Calculations on a Si dangling bond (backed by three N) near the interface of Si3N4 on GaN(1-100) (5.0 Å into the amorphous Si3N4 from interface 2) with DFT-r2SCAN (remark: one site in one model; one charge is only metastable; the same calculation in HSE06 missed its lab check) yield a thermodynamic charge-state transition energy (+1/0) from the valence band top of GaN of 2.88 eV, a thermodynamic charge-state transition energy (+1/-1) from the valence band top of GaN of 2.93 eV and a thermodynamic charge-state transition energy (0/-1) from the valence band top of GaN of 2.98 eV. With transition-state theory on RPBE with PBEsol's prefactor, we obtain for a single Ni adatom at a type-A step edge (square microfacet) of Hf(0001) (remark: the same calculation in r2SCAN+rVV10 missed its lab check on barriers; the slab's magnetism may be an artefact) a jump rate per path over the step edge to the lower terrace at 25 °C of 9.9e-08 s⁻¹, a jump rate per path over the step edge to the lower terrace at 100 °C of 0.00083 s⁻¹, a jump rate per path over the step edge to the lower terrace at 250 °C of 25 s⁻¹ and a jump rate per path over the step edge to the lower terrace at 400 °C of 7500 s⁻¹. Calculations on anion-doped polar o-ZrO₂ with 3.12% of the anion sites occupied by N and 1.56% of the O sites vacant as charge compensation (lattice-matched to the (111) plane of the polar phase at 0% biaxial strain, in its own lowest-energy orientation, Zr₃₂O₆₁N₂ supercell) with r²SCAN+rVV10 (remark: not checked against measurements) yield a computed bandgap (counting any defect levels) of 3.67 eV. Calculations on a Cl atom (bonded to Si, and to Cu of the surface) of intact adsorbed SiMe3Cl on bare Cu(100) surface (surface concentration Γ = 0.99 nm⁻²) with PBEsol ΔSCF on r²SCAN+rVV10 geometries (remark: its lab check passed, but had no case like this) yield a BE(Cl 2p3/2) relative to the Fermi edge with single-line experimental calibration of 199.80 eV. With DFT-r2SCAN, we obtain for an O atom (bonded to 1 Ga and 2 Zn; 2.95 Å from the defect) at an O vacancy (charge 0; the missing O was bonded to 1 Ga and 2 Zn; nearest metals Ga at 1.5 Å, Zn at 1.6 Å, Zn at 1.7 Å, Zn at 3.5 Å and Zn at 3.6 Å) in amorphous gallium zinc oxide with an atomic Ga:Zn ratio of 1:1 (remark: not checked against measurements; a learned potential made the glass; with the core hole its sign may differ) a ΔE_B(O 1s, initial state) with respect to the pristine-film O average of -0.31 eV and an initial-state O 1s core-level binding energy shift relative to the same atom in the defect-free structure of 0.06 eV. With DFT-r2SCAN, we obtain for an O atom (bonded to 4 Zn; to 3 Zn without the defect; 2.88 Å from the defect) at an O vacancy holding two H (charge 0; as two H on metals; the missing O was bonded to 3 In and 1 Zn; nearest metals In at 2.0 Å, In at 2.1 Å, Zn at 2.5 Å, In at 2.6 Å and Zn at 3.2 Å) in amorphous oxide with a metal composition of In:Ga:Zn = 2:1:3 (remark: not checked against measurements; a learned potential made the glass; with the core hole its sign may differ) a ΔE_B(O 1s, initial state) with respect to the pristine-film O average of 0.20 eV and an initial-state O 1s core-level binding energy shift relative to the same atom in the defect-free structure of 0.18 eV. With r²SCAN molecular dynamics, we obtain for a recoiling N atom in GaN (gallium nitride) (P6₃mc) (wurtzite, PKA bonded to 4 Ga, 192-atom supercell at 0 K, recoil direction [0.11 0.08 -0.19 -1], 10° from the direction to a bonded neighbor, impact parameter 0.3 Å with the Ga atom 1.9 Å ahead, single trajectory at a PKA energy of 32.6 eV) a number of surviving Ga vacancies of 0.00, a number of surviving N vacancies of 1, a final count of defect atoms (interstitials + shifted atoms + antisites) of 2, a number of atoms relocated to another lattice site of their own species of 0.00 and a final PKA distance d_final from its starting site of 4.1 angstrom. With r²SCAN ΔSCF, we obtain for a Cd-for-Ga substitution (Cd_Ga) in CuAu-I ordered GaInAs₂ (In and Ga in alternate (001) planes (the real alloy is mostly random), charge -1, atom: Ga with 4 As at 2.42 to 2.49 Å, 4.2 Å from the defect) (remark: such values missed their lab check, which had only other elements; one k-point can split like atoms by about 0.3 eV) a Ga 2p core-electron binding energy shift (ΔCEBE) relative to the pristine lattice of -0.27 eV, an initial-state contribution to the Ga 2p core-level shift relative to the perfect crystal of -0.27 eV and a ΔE_B(Ga 2p) due to final-state effects (vs. the pristine host) of 0.00 eV.